- amorphous InGaZnO4 (cooled at 270 K/ps): HSE06 hybrid DFT (remark: a learned potential made the glass) atomic contribution of In to the conduction-band edge state 23 %, atomic contribution of Ga to the conduction-band edge state 12 %, atomic contribution of Zn to the conduction-band edge state 14 %, atomic contribution of O to the conduction-band edge state 51 %